Simulation summary

Calculations on the H_i–F_i complex in alpha-quartz silicon dioxide (space group P3_221) (charge +1, spin 1/2, about C1 symmetry, nucleus: O with 2 Si at 1.69 to 1.81 Å, with the most spin) with HSE06 (remark: HSE06, which gave the structure, may spread the hole too far) yield a principal component of A(¹⁷O) with the smallest absolute value of 73.8 MHz, a ¹⁷O principal hyperfine coupling constant (middle by magnitude) of 74.1 MHz, an oxygen-17 hyperfine interaction tensor eigenvalue farthest from zero of -303 MHz and a core spin-polarisation contribution to A_iso(¹⁷O) of 105 MHz.
With HSE06, we obtain for the point defect Mo_Hf in monoclinic hafnium dioxide (charge -3, spin 1/2, about C1 symmetry, nucleus: O with 3 Hf at 2.09 to 2.19 Å and 1 Mo at 2.17 Å, 2.17 Å from the atom with the most spin) (remark: this charge is never the stable one) a principal component of A(¹⁷O) with the smallest absolute value of -3.89 MHz, a ¹⁷O principal hyperfine coupling constant (middle by magnitude) of 4.11 MHz, an oxygen-17 hyperfine interaction tensor eigenvalue farthest from zero of 8.04 MHz and a core spin-polarisation contribution to A_iso(¹⁷O) of 1.29 MHz.